{"formula": "Co monomer on Ru(0001) with a quarter of the first-layer atoms replaced by Ir", "xc": "r2SCAN+rVV10", "remark": "the added element's arrangement is assumed", "nearest Ru neighbor distance in the transition-state geometry of the most favorable hop [angstrom]": 2.37, "zTS − z_top(clean) for the lowest-barrier hop [angstrom]": 1.86, "QTAIM (Bader) charge at the saddle point of the lowest-barrier hop [e]": 0.29, "abs(ms) of the adatom from Hirshfeld partitioning, saddle point of the lowest-barrier hop [μ_B]": 2.22}